Relaxed structures from a DFT study of Ni on Ga's site at the Ga core of the 30° Shockley partial in GaAs (F-43m)

They can include metastable forms and reference structures, such as a clean host or a free molecule. Learned potentials proposed many of the starting structures, and made any amorphous part.

The defect in the dipole's cell (As288Ga287Ni, charge -2, net moment 1 μB), relaxed in r2SCAN:
576
Lattice="21.4436 -19.6645 0.9696 20.3312 19.6645 -0.8532 0 0 16.0337" pbc="T T T"
As 12.494 9.405 -0.362
Ga 28.729 10.238 -0.282
As 17.197 6.132 -0.183
Ga 26.471 6.935 -0.188
As 19.491 9.397 -0.166
As 26.434 9.389 -0.203
Ga 14.828 10.219 -0.239
Ga 21.809 10.211 -0.156
As 14.85 12.677 -0.219
Ga 24.123 13.488 -0.15
As 21.924 2.851 -0.06
Ga 17.255 3.678 -0.115
Ga 24.233 3.667 -0.075
As 24.161 6.121 -0.14
Ga 19.518 6.943 -0.147
As 21.81 12.667 -0.127
Ga 17.18 13.494 -0.143
As 17.24 15.949 -0.062
As 24.154 15.942 -0.079
Ga 19.572 16.776 -0.031
As 12.899 -0.432 0.098
As 26.821 -0.402 0.098
Ga 15.161 0.399 0.052
Ga 22.038 0.398 0.06
Ga 29.191 0.422 0.093
Ga 12.951 -2.887 0.275
Ga 26.883 -2.856 0.264
As 29.292 -6.943 0.405
As 31.646 -3.592 0.416
Ga 10.726 -6.25 0.472
Ga 31.616 -6.061 0.496
As 10.716 -3.843 0.476
As 8.396 -6.994 0.599
Ga 6.124 -2.872 0.728
Ga 34.014 -2.77 0.785
As 6.207 -0.407 0.896
Ga 3.949 0.422 0.959
As 41.205 -0.425 1.089
As 33.991 -0.339 1.076
Ga 38.911 0.404 1.142
As 4.223 2.876 1.199
Ga 6.586 3.672 1.271
As 6.639 6.135 1.369
Ga 34.477 3.798 1.503
As 34.546 6.231 1.533
Ga 8.984 6.924 1.551
Ga 11.327 10.255 1.615
As 11.416 2.797 1.681
As 13.688 6.125 1.72
Ga 29.921 7.002 1.677
As 29.894 9.442 1.696
As 32.275 2.882 1.799
Ga 13.73 3.664 1.794
As 27.635 6.13 1.805
Ga 16.015 6.944 1.805
As 16 9.402 1.78
As 22.965 9.388 1.845
Ga 18.325 10.216 1.835
Ga 25.276 10.203 1.809
As 25.265 12.653 1.837
As 9.511 -0.607 1.937
As 18.436 2.857 1.912
As 25.397 2.852 1.931
Ga 20.75 3.669 1.928
Ga 27.702 3.669 1.878
As 20.684 6.123 1.866
Ga 22.999 6.934 1.862
As 18.337 12.672 1.863
Ga 20.659 13.49 1.886
Ga 25.54 0.396 2.033
As 20.708 15.945 1.964
Ga 23.027 16.777 1.95
As 16.272 -0.413 2.102
As 23.233 -0.419 2.06
Ga 11.696 0.368 2.078
Ga 18.572 0.406 2.067
As 18.731 -16.792 2.191
Ga 21.038 -15.963 2.164
As 21.106 -13.505 2.245
As 21.049 -3.681 2.192
Ga 16.398 -2.864 2.211
Ga 23.363 -2.87 2.199
As 30.309 -0.377 2.217
Ga 23.425 -12.688 2.258
Ga 16.512 -12.647 2.305
As 16.513 -10.2 2.33
As 23.449 -10.231 2.288
Ga 18.818 -9.393 2.286
Ga 25.774 -9.418 2.333
As 25.768 -6.962 2.311
As 18.795 -6.943 2.27
Ga 14.152 -6.143 2.344
Ga 21.106 -6.133 2.257
As 14.103 -3.691 2.289
As 28.068 -3.682 2.299
Ni 32.312 0.644 2.317
Ga 28.093 -6.134 2.382
Ga 30.399 -2.809 2.365
As 30.449 -10.263 2.483
Ga 11.878 -9.427 2.461
As 11.86 -6.987 2.487
As 32.786 -6.937 2.535
Ga 9.546 -2.959 2.458
Ga 7.236 -6.192 2.622
Ga 35.123 -6.131 2.736
As 7.25 -3.754 2.683
As 35.166 -3.675 2.795
Ga 37.512 -2.866 2.907
Ga 7.521 0.397 2.887
As 2.83 -0.422 2.963
Ga 0.542 0.415 3.017
As 37.659 -0.403 3.081
Ga 35.326 0.418 3.065
As 7.78 2.836 3.282
As 35.624 2.878 3.432
Ga 10.157 3.583 3.602
As 10.163 6.071 3.592
Ga 33.379 7.007 3.555
As 12.494 9.405 3.648
Ga 31.093 3.874 3.67
As 31.049 6.288 3.693
Ga 12.491 6.93 3.697
Ga 28.742 10.225 3.725
As 14.929 2.848 3.842
As 17.192 6.124 3.825
Ga 26.475 6.945 3.811
As 19.491 9.393 3.842
As 26.437 9.397 3.804
Ga 14.824 10.229 3.769
As 14.839 12.693 3.785
As 21.924 2.852 3.943
As 28.853 2.857 3.872
Ga 17.252 3.669 3.896
Ga 24.229 3.666 3.924
As 24.167 6.122 3.864
Ga 19.515 6.938 3.862
Ga 21.81 10.209 3.852
As 21.815 12.665 3.88
Ga 17.17 13.502 3.863
Ga 24.13 13.486 3.857
As 24.172 15.944 3.929
As 17.218 15.96 3.94
Ga 28.887 0.364 4.039
Ga 19.549 16.781 3.975
As 19.771 -0.416 4.063
As 26.608 -0.434 4.091
Ga 15.066 0.4 4.088
Ga 22.069 0.401 4.052
As 22.182 -16.787 4.162
Ga 17.58 -15.962 4.212
Ga 24.512 -15.96 4.177
As 17.578 -3.686 4.211
As 24.531 -3.698 4.228
Ga 19.88 -2.868 4.185
As 12.753 -0.435 4.179
As 17.643 -13.5 4.289
As 24.583 -13.503 4.265
Ga 19.95 -12.683 4.257
Ga 26.916 -12.692 4.331
As 19.967 -10.225 4.287
Ga 15.35 -9.401 4.345
Ga 22.282 -9.413 4.288
As 15.329 -6.954 4.332
As 22.266 -6.958 4.271
Ga 17.632 -6.136 4.276
Ga 24.585 -6.149 4.298
Ga 12.938 -2.883 4.295
Ga 26.851 -2.877 4.26
As 13.051 -10.225 4.435
As 26.948 -10.231 4.352
As 29.292 -6.944 4.413
As 31.645 -3.619 4.421
Ga 29.282 -9.414 4.46
Ga 10.684 -6.152 4.495
Ga 31.624 -6.086 4.512
As 10.646 -3.69 4.51
As 8.39 -6.995 4.607
Ga 6.16 -2.903 4.73
Ga 32.065 0.706 4.673
Ga 34 -2.825 4.794
As 6.34 -0.438 4.878
Ga 4.041 0.414 4.957
As 34.224 -0.383 5.111
As 41.103 -0.417 5.094
Ga 38.794 0.415 5.132
As 4.238 2.873 5.203
Ga 6.59 3.682 5.27
As 6.641 6.142 5.373
Ga 34.49 3.746 5.45
As 34.527 6.191 5.533
As 32.198 2.983 5.63
Ga 8.985 6.927 5.556
Ga 11.329 10.251 5.627
As 11.383 2.781 5.704
As 13.678 6.109 5.732
Ga 29.906 7.014 5.725
As 29.891 9.449 5.726
Ga 13.722 3.643 5.81
Ga 27.679 3.682 5.844
As 27.621 6.14 5.816
Ga 16.01 6.935 5.812
As 15.997 9.396 5.782
Ga 18.324 10.212 5.839
Ga 25.276 10.196 5.82
As 25.261 12.646 5.85
As 18.446 2.855 5.919
As 25.381 2.853 5.94
Ga 20.757 3.668 5.937
As 20.688 6.122 5.873
Ga 23.002 6.932 5.867
As 22.965 9.385 5.853
As 18.336 12.669 5.862
Ga 20.658 13.488 5.888
Ga 23.021 16.778 5.946
As 30.214 -0.349 6.012
Ga 18.607 0.406 6.048
As 20.704 15.945 5.958
As 16.319 -0.422 6.061
As 23.192 -0.426 6.092
Ga 25.479 0.398 6.079
As 18.708 -16.79 6.203
Ga 21.024 -15.962 6.176
As 21.042 -3.689 6.206
Ga 16.416 -2.874 6.209
Ga 23.353 -2.877 6.212
Ga 11.623 0.372 6.238
As 21.098 -13.504 6.254
Ga 16.497 -12.669 6.306
Ga 23.419 -12.683 6.268
As 16.503 -10.218 6.339
As 23.448 -10.225 6.297
Ga 18.81 -9.406 6.297
Ga 25.775 -9.412 6.345
As 18.789 -6.954 6.283
As 25.773 -6.954 6.319
Ga 14.166 -6.16 6.343
Ga 21.099 -6.141 6.269
As 14.126 -3.71 6.278
As 28.071 -3.666 6.301
Ga 30.396 -2.783 6.331
Ga 11.882 -9.446 6.446
As 11.874 -7.011 6.443
Ga 28.101 -6.125 6.389
As 30.45 -10.262 6.491
As 32.788 -6.942 6.552
Ga 7.234 -6.213 6.637
Ga 9.53 -3.012 6.617
As 7.228 -3.775 6.718
Ga 35.121 -6.126 6.752
As 35.153 -3.662 6.83
Ga 37.504 -2.867 6.923
As 2.821 -0.418 6.92
Ga 0.533 0.418 6.972
Ga 7.337 0.425 6.967
As 37.621 -0.402 7.135
As 9.514 -0.618 7.242
Ga 35.3 0.459 7.219
As 7.755 2.848 7.294
As 35.574 2.907 7.455
Ga 10.149 3.596 7.625
As 10.155 6.078 7.602
Ga 33.373 6.984 7.563
Ga 31.081 3.719 7.685
As 31.07 6.176 7.689
Ga 12.49 6.928 7.707
As 12.495 9.402 7.656
Ga 28.728 10.228 7.743
As 14.954 2.85 7.849
As 17.202 6.13 7.832
Ga 26.466 6.935 7.828
As 19.492 9.395 7.849
As 26.431 9.388 7.817
Ga 14.827 10.221 7.772
As 14.848 12.683 7.787
As 28.808 2.884 7.868
Ga 17.268 3.678 7.902
Ga 24.229 3.667 7.94
As 24.159 6.12 7.878
Ga 19.523 6.941 7.869
Ga 21.81 10.207 7.861
As 21.806 12.662 7.887
Ga 17.18 13.494 7.867
Ga 24.118 13.477 7.866
As 24.136 15.932 7.935
As 17.235 15.95 7.938
Ga 28.987 0.44 7.968
As 21.923 2.85 7.959
Ga 19.565 16.779 7.978
As 12.97 -0.458 8.131
As 19.742 -0.418 8.088
As 26.691 -0.414 8.07
Ga 15.22 0.409 8.065
Ga 22.039 0.397 8.082
As 22.182 -16.787 8.162
Ga 17.559 -15.963 8.223
Ga 24.513 -15.958 8.179
As 17.57 -3.689 8.225
As 24.54 -3.688 8.236
Ga 19.873 -2.87 8.198
As 17.63 -13.503 8.299
As 24.583 -13.502 8.268
Ga 19.942 -12.686 8.267
Ga 26.918 -12.695 8.339
As 19.966 -10.228 8.297
Ga 22.282 -9.412 8.298
As 15.319 -6.964 8.346
As 22.27 -6.956 8.28
Ga 17.624 -6.142 8.287
Ga 24.591 -6.143 8.306
Ga 12.991 -2.919 8.295
Ga 26.861 -2.863 8.268
As 13.034 -10.233 8.445
As 26.949 -10.231 8.361
Ga 15.34 -9.416 8.355
As 29.292 -6.939 8.422
As 31.634 -3.588 8.42
Ga 29.283 -9.412 8.468
Ga 10.735 -6.304 8.487
Ga 31.621 -6.068 8.514
As 10.759 -3.896 8.49
As 8.395 -7.004 8.62
Ga 6.103 -2.903 8.74
Ga 33.992 -2.801 8.847
As 6.133 -0.43 8.896
Ga 3.89 0.438 8.976
As 41.169 -0.42 9.087
Ga 38.875 0.413 9.121
As 34.135 -0.356 9.24
As 4.217 2.882 9.216
Ga 6.583 3.679 9.291
As 6.636 6.14 9.388
Ga 34.482 3.744 9.514
As 34.525 6.187 9.552
Ga 8.982 6.929 9.57
Ga 11.328 10.253 9.633
As 11.43 2.807 9.692
As 32.185 2.993 9.709
As 13.693 6.127 9.736
Ga 29.917 6.989 9.706
As 29.897 9.43 9.721
As 9.58 -0.623 9.785
Ga 13.748 3.669 9.812
As 27.629 6.131 9.828
Ga 16.021 6.944 9.818
As 16.003 9.4 9.789
Ga 18.327 10.215 9.848
Ga 25.278 10.201 9.831
As 18.447 2.857 9.933
Ga 27.691 3.674 9.902
As 20.689 6.124 9.886
Ga 23.004 6.934 9.884
As 22.967 9.388 9.864
As 18.338 12.671 9.874
As 25.267 12.653 9.855
Ga 20.658 13.489 9.9
As 30.034 -0.411 10.024
As 25.392 2.852 9.954
Ga 20.76 3.67 9.952
As 20.703 15.944 9.973
Ga 23.019 16.775 9.965
As 16.308 -0.417 10.117
As 23.229 -0.421 10.091
Ga 11.772 0.39 10.064
Ga 18.601 0.408 10.091
Ga 25.531 0.399 10.069
As 18.712 -16.789 10.202
Ga 21.027 -15.961 10.178
As 21.047 -3.686 10.214
Ga 16.418 -2.87 10.229
Ga 23.361 -2.873 10.222
As 21.099 -13.504 10.261
Ga 16.495 -12.672 10.323
Ga 23.42 -12.687 10.276
As 16.502 -10.221 10.349
As 23.447 -10.229 10.306
Ga 18.81 -9.407 10.305
As 18.791 -6.954 10.291
As 25.766 -6.959 10.328
Ga 21.102 -6.139 10.277
As 14.127 -3.709 10.31
As 28.053 -3.682 10.315
Ga 25.772 -9.415 10.353
Ga 14.163 -6.162 10.361
Ga 28.093 -6.137 10.401
Ga 9.562 -3.011 10.423
Ga 30.377 -2.825 10.357
Ga 32.169 0.649 10.409
As 30.448 -10.26 10.5
Ga 11.884 -9.452 10.481
As 11.873 -7.013 10.503
As 32.791 -6.936 10.552
Ga 7.24 -6.198 10.642
As 7.252 -3.754 10.693
Ga 35.134 -6.148 10.755
As 35.186 -3.692 10.825
Ga 7.489 0.403 10.789
Ga 37.54 -2.889 10.928
As 2.803 -0.424 10.974
Ga 0.521 0.42 11.02
As 37.78 -0.436 11.126
Ga 35.498 0.366 11.203
As 7.801 2.822 11.283
As 35.615 2.853 11.464
Ga 10.178 3.589 11.624
As 10.164 6.074 11.604
Ga 33.385 6.987 11.585
Ga 31.102 3.837 11.746
As 31.059 6.254 11.716
Ga 12.494 6.931 11.713
As 12.495 9.404 11.663
As 17.196 6.129 11.842
Ga 26.481 6.94 11.843
As 26.44 9.394 11.827
Ga 14.83 10.216 11.781
Ga 28.746 10.219 11.75
As 14.85 12.674 11.799
As 14.938 2.854 11.86
As 28.857 2.855 11.895
Ga 17.26 3.674 11.913
As 24.172 6.12 11.889
Ga 19.517 6.942 11.879
As 19.492 9.397 11.858
Ga 21.81 10.213 11.869
As 21.816 12.67 11.895
Ga 17.179 13.489 11.882
Ga 24.131 13.49 11.874
As 24.175 15.948 11.939
As 21.935 2.853 11.971
Ga 24.244 3.663 11.959
As 17.235 15.943 11.963
Ga 19.562 16.775 11.995
As 12.791 -0.438 12.15
As 19.785 -0.413 12.099
As 26.651 -0.425 12.118
Ga 15.092 0.407 12.082
Ga 22.089 0.401 12.095
Ga 28.941 0.375 12.074
As 22.175 -16.784 12.174
Ga 17.572 -15.967 12.233
Ga 24.508 -15.957 12.196
As 17.581 -3.686 12.236
As 24.538 -3.692 12.249
Ga 19.883 -2.866 12.209
As 17.638 -13.506 12.31
As 24.582 -13.5 12.281
Ga 19.946 -12.685 12.276
As 19.965 -10.227 12.307
Ga 22.281 -9.411 12.307
As 22.268 -6.956 12.29
Ga 17.632 -6.139 12.296
Ga 24.588 -6.144 12.318
Ga 12.946 -2.889 12.298
Ga 26.86 -2.871 12.291
Ga 26.917 -12.691 12.352
As 26.95 -10.227 12.37
Ga 15.349 -9.409 12.366
As 15.329 -6.96 12.356
As 29.299 -6.936 12.43
As 31.66 -3.586 12.429
As 13.051 -10.24 12.46
Ga 29.285 -9.409 12.479
Ga 10.687 -6.155 12.491
Ga 31.631 -6.067 12.521
As 10.653 -3.693 12.492
As 8.393 -6.996 12.628
Ga 6.163 -2.894 12.744
Ga 34.05 -2.848 12.842
As 6.371 -0.431 12.841
Ga 4.058 0.412 12.942
Ga 32.283 0.637 12.898
As 41.155 -0.425 13.125
As 34.418 -0.44 13.243
Ga 38.871 0.415 13.182
As 4.243 2.87 13.213
Ga 6.6 3.663 13.287
As 6.647 6.129 13.384
Ga 34.524 3.737 13.509
As 34.54 6.185 13.564
Ga 8.988 6.923 13.574
Ga 11.327 10.255 13.64
As 11.401 2.801 13.708
As 32.245 2.959 13.695
As 13.685 6.12 13.748
As 29.899 9.43 13.747
Ga 13.728 3.657 13.827
As 27.637 6.125 13.844
Ga 16.014 6.942 13.829
Ga 29.927 6.985 13.763
As 16 9.399 13.801
Ga 25.276 10.202 13.838
As 18.443 2.859 13.938
Ga 27.719 3.663 13.903
As 20.688 6.124 13.891
Ga 23.002 6.935 13.887
As 22.965 9.389 13.87
Ga 18.326 10.214 13.859
As 18.341 12.67 13.886
As 25.264 12.653 13.866
Ga 20.662 13.49 13.908
As 30.29 -0.35 14.041
As 25.411 2.849 13.973
Ga 20.756 3.671 13.957
As 20.715 15.945 13.98
Ga 23.035 16.781 13.966
As 16.299 -0.415 14.084
As 23.245 -0.417 14.129
Ga 11.597 0.375 14.144
Ga 18.591 0.408 14.069
Ga 25.559 0.396 14.138
As 18.714 -16.786 14.222
Ga 21.028 -15.959 14.193
As 21.049 -3.682 14.227
Ga 16.403 -2.867 14.224
Ga 23.363 -2.869 14.236
As 21.103 -13.501 14.272
Ga 16.504 -12.666 14.332
Ga 23.422 -12.68 14.286
As 23.452 -10.223 14.314
Ga 18.813 -9.402 14.317
As 18.791 -6.948 14.304
As 25.779 -6.949 14.336
Ga 21.103 -6.135 14.288
As 14.111 -3.698 14.301
As 28.087 -3.659 14.322
As 16.506 -10.215 14.362
Ga 25.779 -9.408 14.362
Ga 14.157 -6.149 14.359
Ga 28.108 -6.119 14.408
Ga 30.421 -2.79 14.369
As 30.45 -10.265 14.507
Ga 11.878 -9.43 14.463
As 11.862 -6.991 14.46
As 32.788 -6.937 14.565
Ga 9.532 -2.963 14.58
Ga 7.234 -6.194 14.654
As 7.237 -3.757 14.73
Ga 35.133 -6.159 14.767
As 35.184 -3.714 14.852
Ga 37.525 -2.884 14.945
As 2.866 -0.417 14.934
Ga 7.404 0.407 14.946
Ga 0.574 0.416 15.003
As 9.575 -0.598 15.055
As 37.73 -0.426 15.173
Ga 35.44 0.421 15.327
As 7.765 2.838 15.309
As 35.608 2.896 15.506
Ga 10.153 3.585 15.639
As 10.158 6.072 15.617
Ga 33.378 7.004 15.586
As 31.098 6.143 15.727
Ga 12.488 6.932 15.722
Ga 31.177 3.667 15.814
As 14.944 2.848 15.867
As 28.877 2.862 15.918
As 19.734 -0.413 16.103
As 22.191 -16.787 16.178
Ga 24.522 -15.963 16.196
As 17.561 -3.679 16.242
Ga 19.867 -2.865 16.214
Ga 17.572 -15.957 16.251
As 17.645 -13.496 16.321
As 24.588 -13.505 16.283
Ga 19.952 -12.68 16.286
As 19.973 -10.222 16.315
Ga 22.288 -9.406 16.315
As 22.278 -6.95 16.297
Ga 17.619 -6.132 16.303
Ga 24.6 -6.135 16.324
As 24.557 -3.679 16.253
Ga 26.923 -12.702 16.352
As 26.951 -10.237 16.376
Ga 15.34 -9.402 16.374
As 15.313 -6.95 16.363
As 13.033 -10.212 16.461
Ga 29.283 -9.414 16.484
